DFT results

| Formula | Space group | Case | Theory | Remark | Result |
|---|---|---|---|---|---|
| ZnAl3 | P4/mmm | (110) surface, 4.0 Å film | HISS | - | work function 4.40 eV |
| BaAu₃Ge | No. 12 | Ni(Au) (4-fold site), site fraction 1/18 | HISS | - | density of states within about 0.4 eV of the Fermi level 0.310 states/eV per atom |
| W₂SeTe₃ | - | Mo(W) (next to 2 Se and 4 Te) in a sheet, site fraction 1/12 | TM | doubtful | ionization potential 4.99 eV |
| ScAg₅ | No. 216 | - | DFT (PBEsol) | - | density of states within about 0.4 eV of the Fermi level 0.557 states/eV per atom |
| LaCu4P3 | P4/mmm | As substituting for P (4-fold site), 1 in 12 | r2SCAN meta-GGA | - | density of states within about 0.4 eV of the Fermi level 0.345 states/eV per atom |
| Hg₃ZrS₂Cl₆ | No. 14 | Au(Hg) (site 1 of 2), site fraction 1/6 | DFT (PBEsol) | - | calculated widest gap near the Fermi level 1.633 eV; calculated gap between filled and empty levels 0.000 eV |
| MoMnIrSi | F-43m | - | r2SCAN+rVV10 | doubtful | magnetic moment 0.52 μB/atom |
| ScRhCu₂ | No. 123 | Ru(Rh), site fraction 1/8 | DFT (PBEsol) | - | density of states within about 0.4 eV of the Fermi level 0.190 states/eV per atom |
| Al5PAsSb3 | R3m | (11-20) surface, 6.3 Å film | DFT (PBEsol) | - | surface energy 0.68 J/m2 |
| CsCrSe2 | R-3m | (11-20) surface, 7.7 Å film | r2SCAN+rVV10 | - | ionization potential 3.33 eV |
| Na₂PbI₄ | No. 65 | Ga(Pb), site fraction 1/4 | HSE12s | - | calculated widest gap near the Fermi level 1.639 eV; calculated gap between filled and empty levels 0.610 eV; net spin moment of the cell 1 μB; largest spin moment on one atom 0.366 μB |
| Sr2GaSbP | P21/m | (010) surface, 6.6 Å film | DFT (PBEsol) | - | surface energy 0.63 J/m2 |
| HgZnSe₂ | No. 122 | - | PET-OMat-S (machine-learned potential) | - | bulk modulus 48 GPa |
| CaPd₂NiGa₄ (101̄0) surface | No. 166 | 6.0 Å thick | HSE06 hybrid DFT | doubtful: it includes the strain energy of another functional's geometry | surface energy 1.19 J/m2 |
| Ga₆Te₄SeS | - | isolated sheet | r2SCAN meta-GGA | doubtful | ionization potential 5.56 eV |
| Sc₅MnCu₄ | No. 123 | - | r2SCAN+rVV10 | - | density of states within about 0.2 eV of the Fermi level 0.805 states/eV per atom; spin polarisation near the Fermi level -17.94 %; largest spin moment on one atom 3.716 μB |
| Sc₂ZrCoCu₂Al₃ | No. 38 | - | r2SCAN meta-GGA | - | density of states within about 0.4 eV of the Fermi level 0.787 states/eV per atom |
| ThZr₂O₆ | No. 12 | - | DFT (PBEsol) | - | electron effective mass 1.49 m_e |
| V₅Mo₄Rh (101) surface | No. 123 | 8.9 Å thick | HSE06 hybrid DFT | - | density of states within about 0.2 eV of the Fermi level 0.521 states/eV per atom |
| Ta3CrAl2C2 | P3m1 | neutral Al-on-Ta antisite (site 3 of 3), 32-atom cell | SCAN | - | density of states within about 0.4 eV of the Fermi level 0.405 states/eV per atom |
| Pb₆Sn₂TeS₃Se₄ | No. 8 | - | DFT (PBEsol) | - | volume 27.5 Å³/atom |
| La₃Rh₂Pt₇ | No. 12 | neutral V(Rh), 36-atom supercell | r2SCAN meta-GGA | - | density of states within about 0.4 eV of the Fermi level 0.678 states/eV per atom |
| Nb₃Ru₄Cu (100) surface | No. 139 | 6.6 Å thick | r2SCAN+rVV10+SOC | doubtful: it includes the strain energy of another functional's geometry | surface energy 2.89 J/m2 |
| SmTlSe₂ | No. 166 | - | mBEEF | - | magnetic moment 1.27 μB/atom |